Simulation summary

vanadium niobium oxide VNbO4 [I-4m2, tetragonal] by PBE -> mean atomic volume 12 Å³ per atom
scandium indium aluminum nitride Sc2InAl2N5 [Immm, orthorhombic], uniaxial [100] strain of +3% by r2SCAN -> mean atomic volume 11 Å³ per atom